Simulation summary

When the (10-10) facet of Sc3Au2CuZn3 (P-62m) (18.2 Å thin film) is calculated with SCAN+rVV10 (remark: doubtful: it includes the strain energy of another functional's geometry), the surface energy per unit area is 1.88 J m⁻².
We ran r2SCAN on the (10-10) surface of RuIr2Co2 (P-3m1) (9.2 Å film) (remark: doubtful: it includes the strain energy of another functional's geometry) and found that its surface energy per unit area is 2.93 J m⁻².
When the (110) facet of Co4ZnAl5 (P4/mmm) (8.0 Å thin film) is calculated with r2SCAN, the surface energy per unit area is 1.97 J m⁻².
When the (100) facet of BaSrPtO3 (C2/m) (19.4 Å thin film) is calculated with MACE-MPA-0 (machine-learned potential), the surface energy per unit area is 0.52 J m⁻².
When the (10-10) facet of Ti3Mo3Al2 (R32) (8.1 Å thin film) is calculated with HSE06 (remark: doubtful: it includes the strain energy of another functional's geometry), the surface energy per unit area is 2.35 J m⁻².
When the (001) facet of K4InBr5 (I4/m) (6.5 Å thin film) is calculated with PBEsol, the surface energy per unit area is 0.11 J m⁻².
When the (110) facet of VPdAu (I4mm) (5.8 Å thin film) is calculated with HSE06 (remark: doubtful: it includes the strain energy of another functional's geometry), the surface energy per unit area is 1.49 J m⁻².
We ran r2SCAN on the (001) facet of CaSnF6 (Fm-3m) (4.2 Å thin film) and found that its surface energy per unit area is 0.39 J m⁻².
When the (110) surface of TaCo4Al5 (P4/mmm) (6.0 Å film) is calculated with mBEEF (remark: doubtful: it includes the strain energy of another functional's geometry), the surface energy per unit area is 2.49 J m⁻².
We ran HSE06 on the (010) facet of CdGePAs (Cc) (16.5 Å thin film) and found that its surface energy per unit area is 0.62 J m⁻².
We ran PBEsol on the (010) facet of SnSeTe (Pnma) (4.0 Å thin film) and found that its surface energy per unit area is 0.28 J m⁻².
We ran PBEsol on the (10-10) facet of Sc3RhPd2Ga3 (P-62m) (6.3 Å thin film) and found that its surface energy per unit area is 1.80 J m⁻².
We ran vdW-DF-C09 on the (11-20) facet of MnFe2Co (P-6m2) (4.9 Å thin film) (remark: doubtful: it includes the strain energy of another functional's geometry) and found that its surface energy per unit area is 3.79 J m⁻².
We ran SevenNet-l3i5 (machine-learned potential) on the (010) facet of Cu2SnS3 (Imm2) (22.8 Å thin film) and found that its surface energy per unit area is 0.22 J m⁻².
When the (010) facet of Pd3Au4Cu (C2/m) (10.0 Å thin film) is calculated with LDA (remark: doubtful: it includes the strain energy of another functional's geometry), the surface energy per unit area is 1.98 J m⁻².
We ran HSE06 on the (100) surface of Mn2Fe3Ni2 (C2/m) (9.9 Å film) (remark: not the ground state; doubtful: it includes the strain energy of another functional's geometry) and found that its surface energy per unit area is 1.43 J m⁻².
When the (11-20) surface of CuPt-ordered In2PAs (R3m) (6.3 Å film) is calculated with PBEsol, the surface energy per unit area is 0.65 J m⁻².
We ran LDA on the (110) surface of FeNi3P2 (C2/c) (13.5 Å film) (remark: doubtful: it includes the strain energy of another functional's geometry) and found that its surface energy per unit area is 1.80 J m⁻².
When the (11-20) facet of NiAgCu3 (R3m) (5.2 Å thin film) is calculated with r2SCAN, the surface energy per unit area is 1.54 J m⁻².
We ran r2SCAN+D3(BJ)-ATM on the (110) facet of YAlO3 (Pmc2_1) (11.8 Å thin film) and found that its surface energy per unit area is 1.76 J m⁻².
When the (110) facet of Co2NiAg (P4mm) (7.3 Å thin film) is calculated with AM05 (remark: doubtful: it includes the strain energy of another functional's geometry), the surface energy per unit area is 2.14 J m⁻².
When the (001) facet of ScPdP (Pnma) (14.9 Å thin film) is calculated with HISS (remark: doubtful: it includes the strain energy of another functional's geometry), the surface energy per unit area is 1.94 J m⁻².
When the (110) facet of Ag2SnTe3 (Cmc2_1) (6.7 Å thin film) is calculated with PET-OMat-S (machine-learned potential), the surface energy per unit area is 0.20 J m⁻².
We ran r2SCAN on the (110) facet of Ba3In2As4 (C2/m) (12.5 Å thin film) and found that its surface energy per unit area is 0.47 J m⁻².
When the (010) surface of Al5P2As2Sb (Cm) (8.0 Å film) is calculated with BEEF-vdW (remark: doubtful: it includes the strain energy of another functional's geometry), the surface energy per unit area is 0.76 J m⁻².
We ran PET-OMat-S (machine-learned potential) on the (110) surface of Ti2TaMn3 (P4/mmm) (8.4 Å film) and found that its surface energy per unit area is 2.35 J m⁻².
When the (110) facet of TaWCr2 (Fm-3m) (6.4 Å thin film) is calculated with MACE-MPA-0 (machine-learned potential), the surface energy per unit area is 2.54 J m⁻².
We ran HSE06 on the (001) surface of La2Rh2Zn (C2/c) (11.5 Å film) (remark: doubtful: it includes the strain energy of another functional's geometry) and found that its surface energy per unit area is 1.23 J m⁻².
When the (100) facet of LaSc2Rh9 (C2/m) (8.4 Å thin film) is calculated with HSE06 (remark: doubtful: it includes the strain energy of another functional's geometry), the surface energy per unit area is 1.83 J m⁻².
When the (10-10) facet of La3FeGa3Ge2 (P-62m) (18.5 Å thin film) is calculated with N12 (remark: doubtful: it includes the strain energy of another functional's geometry), the surface energy per unit area is 0.95 J m⁻².
We ran r2SCAN+SOC on the (010) facet of InBiS2 (C2/m) (3.7 Å thin film) (remark: doubtful: it includes the strain energy of another functional's geometry) and found that its surface energy per unit area is 0.23 J m⁻².
We ran r2SCAN on the (010) facet of YRuSi (Pnma) (8.6 Å thin film) and found that its surface energy per unit area is 1.73 J m⁻².